Calculated properties

With HSE06 with spin–orbit coupling, we obtain for holes in InAlSnF₆ (No. 8) a Seebeck coefficient at 300 K (doping 1e+18 per cm³) of 767 μV/K, a Seebeck coefficient at 300 K (doping 1e+19 per cm³) of 569 μV/K, a Seebeck coefficient at 300 K (doping 1e+20 per cm³) of 371 μV/K and a Seebeck coefficient at 300 K (doping 1e+21 per cm³) of 176 μV/K.
With r²SCAN with spin–orbit coupling, we obtain for holes in pyrochlore lutetium titanate (No. 227) a Seebeck coefficient at 300 K (doping 1e+18 per cm³) of 697 μV/K, a Seebeck coefficient at 300 K (doping 1e+19 per cm³) of 499 μV/K, a Seebeck coefficient at 300 K (doping 1e+20 per cm³) of 304 μV/K and a Seebeck coefficient at 300 K (doping 1e+21 per cm³) of 128 μV/K.
With r²SCAN with spin–orbit coupling, we obtain for electron carriers in RbLiZn₂O₃ (No. 136) a Seebeck coefficient at 300 K (doping 1e+18 per cm³) of -355 μV/K, a Seebeck coefficient at 300 K (doping 1e+19 per cm³) of -170 μV/K and a Seebeck coefficient at 300 K (doping 1e+20 per cm³) of -48 μV/K.
With r²SCAN with spin–orbit coupling, we obtain for electron carriers in CaZn₂Sb₂ (No. 164) (remark: The undoped crystal's own electrons and holes change the coefficient by 10 μV/K or more up to 10¹⁹ per cm³ at 300 K, up to 10¹⁹ at 600 K and up to 10²⁰ at 900 K, and the second set's often at heavier doping and lower temperature too. Those values hang on the overlap, and on giving electrons and holes the same relaxation time. r2SCAN can close a real gap. HSE06 gives these bands a gap of 0.27 eV) a Seebeck coefficient at 300 K (doping 1e+18 per cm³) of -91 μV/K, a Seebeck coefficient at 300 K (doping 1e+19 per cm³) of -136 μV/K, a Seebeck coefficient at 300 K (doping 1e+20 per cm³) of -81 μV/K and a Seebeck coefficient at 300 K (doping 1e+21 per cm³) of -28 μV/K.